{"formula": "(111) face of bare silver", "case": "ordered monolayer of the amine C18H39N (R-NH2 → RNH2*, R = octadecyl), packing density 3.97 molecules/nm², 2 per supercell", "xc": "r2SCAN+rVV10 on rev-vdW-DF2 geometries", "remark": "this kind of calculation missed its lab check; such changes were mostly too negative; not every molecule is bonded to the surface", "work function change upon coating [eV]": -1.56}
{"formula": "bare RuAl(110) surface", "case": "ordered monolayer of the sulfonic acid C18H38O3S (R-SO3H → RSO3* + ½ H2, R = octadecyl), packing density 3.19 molecules/nm², 2 per supercell", "xc": "r2SCAN+rVV10 on rev-vdW-DF2 geometries", "remark": "this kind of calculation missed its lab check; r2SCAN+rVV10's magnetism here may be an artefact; such changes were mostly too negative", "work function change upon coating [eV]": -0.97}
{"formula": "bare rutile SnO2(110)", "case": "ordered monolayer of the alcohol C12H26O (R-OH → RO* + H*, R = dodecyl, H* on a surface anion), 2.33 molecules per nm², 1 per cell", "xc": "optB88-vdW on rev-vdW-DF2 geometries", "remark": "this kind of calculation missed its lab check; sensitive to the slab's thickness; such changes were mostly too negative", "work function change upon coating (vacuum level shift, no band bending) [eV]": -1.23}
{"formula": "bare GaN(10-10) surface", "case": "ordered monolayer of the thiol C6H6S (R-SH → RS* + H*, R = phenyl, H* on a surface anion), packing density 2.43 molecules/nm², 2 per supercell", "xc": "optB88-vdW on rev-vdW-DF2 geometries", "remark": "this kind of calculation missed its lab check; such changes were mostly too negative", "work function change upon coating (vacuum level shift, no band bending) [eV]": -0.67}